| compound | space group | system | theory | calculated VBM–CBM gap [eV] | measured |
|---|---|---|---|---|---|
| MgZn₄O₅ | Immm, no. 71 | (0 1 0) slab, 4.3 Å film | HSE | 2.7 | Zn0.8Mg0.2O (alloy, wurtzite, P63mc): optical gap = 3.75 eV (film, 300 K, nominal composition, Mg fraction 0.1725 by EDX, Tauc plot of absorption) |